- Fe3Co3Pd2 (P4mm): TM DOS within ~0.2 eV of E_F 0.568 states/eV per atom, spin polarization near E_F -48.06 %, maximum local spin moment 2.923 μB
- ordered Zr0.5Ti0.5O2 (P-42_1m), -1% strain applied along the [001] axis: PET-OMat-S (machine-learned potential) elastic strain energy 1.371 meV/atom, tension-positive uniaxial stress -3.659 GPa